First-principles data

The 119Sn Mössbauer spectrum of Sr3InGaSn2 (Imm2) was studied in r2SCAN, where its average Mössbauer isomer shift (IS) referenced to CaSnO3 or SnO2 equals 1.90 mm/s. Within r2SCAN, the 119Sn Mössbauer spectrum of IrSn (P6/mmm) is found to have an average Mössbauer isomer shift (IS) referenced to CaSnO3 or SnO2 of 1.60 mm/s. The 119Sn Mössbauer spectrum of Co2PdSn4Se12 (C2/m) was studied in r²SCAN+rVV10, where its average Mössbauer isomer shift (IS) referenced to CaSnO3 or SnO2 equals 1.60 mm/s. Within r2SCAN, the 119Sn Mössbauer spectrum of La2Pd4ZnSn3 (P-4m2) is found to have an average Mössbauer isomer shift (IS) referenced to CaSnO3 or SnO2 of 1.71 mm/s. Within r2SCAN, the 119Sn Mössbauer spectrum of Sr2NiPt3Sn4 (P-4m2) is found to have an average Mössbauer isomer shift (IS) referenced to CaSnO3 or SnO2 of 1.70 mm/s. The 119Sn Mössbauer spectrum of Na4Sn4(C2O4)3F6 (P-1) was studied in r2SCAN, where its average Mössbauer isomer shift (IS) referenced to CaSnO3 or SnO2 equals 3.28 mm/s. Within r2SCAN, the 119Sn Mössbauer spectrum of Mn2NiSn3 (Cmmm) is found to have an average Mössbauer isomer shift (IS) referenced to CaSnO3 or SnO2 of 1.95 mm/s. Within r2SCAN, the 119Sn Mössbauer spectrum of AuSn4Sb (Cmcm) is found to have an average Mössbauer isomer shift (IS) referenced to CaSnO3 or SnO2 of 2.46 mm/s.